First-principles data

At the r2SCAN meta-GGA level, the (021) surface of Ta3CoB3 [Cmcm] shows a surface energy of 3.71 J/m².